[HSE06] rock-salt magnesium selenide, Au(Mg) defect, 1 in 16 (remark: doubtful: it includes the strain energy of another functional's geometry): substitution energy = 4.33 eV
[PBEsol] trigonal NaBa₃Ta₂O₉ in P-3m1, trigonal, F(O) defect (next to 2 Ta), 1 in 18: substitution energy = -3.03 eV
[HSE06] rhombohedral InGa₂Al₄N₇ in R3m, rhombohedral, S(N) defect (site 5 of 7), 1 in 21 (remark: doubtful: it includes the strain energy of another functional's geometry): substitution energy = 2.78 eV
[PBEsol] tetragonal Mo₄Al₃ in I4/mmm, tetragonal, Ga(Al) defect (next to 8 Al and 6 Mo), 1 in 15: substitution energy = 0.19 eV
[r²SCAN] Ca4Zn2Al in R-3m, Si substituting for Al, 1 in 4: substitution energy = -0.34 eV
[rev-vdW-DF2] CaRh2Ge2 in I4/mmm, Hf substituting for Ca, 1 in 5 (remark: doubtful: it includes the strain energy of another functional's geometry): substitution energy = 1.47 eV
[LDA] monoclinic MgSn₃Zn₄O₈ in Pm, monoclinic, S(O) defect (site 8 of 8), 1 in 16 (remark: doubtful: it includes the strain energy of another functional's geometry): substitution energy = 3.39 eV
[r²SCAN] tetragonal RbCu₄Se₃ in P4/mmm, tetragonal, Zn(Cu) defect, 1 in 16: substitution energy = -0.72 eV
[r²SCAN] KGa3 in F222, Pb substituting for Ga (4-fold site), 1 in 18: substitution energy = 1.12 eV
[PBEsol] rhombohedral RbBrCl₂ in R-3m, rhombohedral, I(Br) defect, 1 in 12: substitution energy = -0.19 eV
[LDA] monoclinic AgBi₂O₃F in P2₁/m, monoclinic, Mg(Ag) defect, 1 in 4 (remark: doubtful: it includes the strain energy of another functional's geometry): substitution energy = -2.99 eV
[MACE-MPA-0 (machine-learned potential)] Sc2AuAg3 in P4mm, In substituting for Ag (next to 5 Ag and 5 Sc), 1 in 12: substitution energy = 0.16 eV
[HSE06] Cu2ZnGeTe4 in I-42m, Ca substituting for Cu, 1 in 10 (remark: doubtful): substitution energy = -1.30 eV
[LDA] cubic YSc₇ in Fm-3m, cubic, Zr(Y) defect, 1 in 4 (remark: doubtful: it includes the strain energy of another functional's geometry): substitution energy = -0.27 eV
[PET-OMat-S (machine-learned potential)] rhombohedral BaSrRhGe in R3m, rhombohedral, Hf(Sr) defect, 1 in 7: substitution energy = 0.70 eV
[r²SCAN] cubic CaScZn₄ in F-43m, cubic, Al(Zn) defect, 1 in 16: substitution energy = -0.20 eV